First-principles data

Rb2TeBr2Cl2I2 in C2/m, -1.5% uniaxial strain along [010]; DFT-r2SCAN; hole mass (harmonic mean over directions): 1.126 m_e; energy relative to the unstrained cell: 0.336 meV/atom; uniaxial stress, positive in tension: -0.169 GPa